Q: What does r2SCAN+rVV10 give for a top Ge atom (originally bonded to 5 O) carrying 4 HCOO (the surface has 4 H on its O atoms) on bare (110) surface of rutile GeO₂ (A = 1.43 nm² per surface cell) (remark: a state may be metastable; sensitive to the slab's thickness)?
A: The net Bader charge on the Ge atom is 2.55 e, the sum of the Bader charges of the ligands is -2.59 e, the Δz of the Ge atom (positive outward) is 3.25 Å, the bond length from the Ge atom to its nearest bonded surface atom is 1.82 Å and the number of surface bonds retained by the Ge atom is 1.